First-principles data

| Formula | Space group | System | Functional | Remark | Result |
|---|---|---|---|---|---|
| Ti$_{6}$O | C2/m | Bi$_{Ti}$, 1 in every 24 substituted | PBEsol | - | DOS within ~0.4 eV of E$_{F}$ 0.968 states/eV per atom |
| NbMnCoGa | F-43m | (110) surface, 6.2 Å film | PBEsol | - | surface energy per unit area 2.30 J/m² |
| In2AlF6 | C2/m | (010) surface, 14.5 Å film | PBEsol | - | DOS within ~0.2 eV of E$_{F}$ 0.060 states/eV per atom |
| MoO3-II | P21/m | Ru substituting for Mo, 1 in 8 | r2SCAN-L | doubtful: it includes the strain energy of another functional's geometry | substitution energy E$_{sub}$ 5.33 eV |